* rhombohedral Al3Ti2Zn (R-3m): DFT-r2SCAN calculated E_g 0.00 eV
* cubic H6Na2Pd (Fm-3m): MS1 calculated E_g 3.55 eV
* monoclinic GaKSe2 (C2/c): DFT-r2SCAN calculated E_g 2.95 eV
* orthorhombic Si2WZr (Imm2): rMS-RPBEl calculated E_g 0.00 eV